DFT results

| crystal | space group | case | method | remark | result |
|---|---|---|---|---|---|
| tetragonal FeCu₂Al₄ | I4/mmm | gallium substituting for aluminum (Ga_Al), 1/20 substitution | HSE | - | D(E) averaged from about 0.4 eV below to about 0.4 eV above EF 0.343 states/eV per atom |
| rhombohedral ordered Ta₀.₇₅Nb₀.₂₅C | R3̄m | nitrogen substituting for carbon (N_C) (site 4 of 5), with 4.17% nitrogen | r²SCAN | - | D(E) averaged from about 0.4 eV below to about 0.4 eV above EF 0.315 states/eV per atom |
| hexagonal VCo₃Ni₃ | P6₃/m | - | r²SCAN | doubtful | D(E) averaged from about 0.4 eV below to about 0.4 eV above EF 0.742 states/eV per atom; near-EF spin polarization -28.38 %; largest local magnetic moment (spin contribution) 1.870 μ_B |
| Ag4TeS5 | I4/m | - | r²SCAN | - | D(E) averaged from about 0.4 eV below to about 0.4 eV above EF 0.455 states/eV per atom |
| La2RuNi3Si4 | P-4m2 | neutral Si vacancy (site 1 of 3), 30-atom cell | GGA-PBEsol | - | D(E) averaged from about 0.4 eV below to about 0.4 eV above EF 0.565 states/eV per atom |
| trigonal Sr₆PtNi | P3̄1c | iridium substituting for platinum (Ir_Pt), 1/4 substitution | GGA-PBEsol | - | D(E) averaged from about 0.4 eV below to about 0.4 eV above EF 0.629 states/eV per atom |
| orthorhombic RuAl₆ | Cmcm | - | OFR2 | - | D(E) averaged from about 0.4 eV below to about 0.4 eV above EF 0.276 states/eV per atom |
| Ca3Mg7Ag4 | C2/m | Pb substituting for Mg (site 4 of 4), 1 in 21 | LDA | - | D(E) averaged from about 0.4 eV below to about 0.4 eV above EF 0.518 states/eV per atom |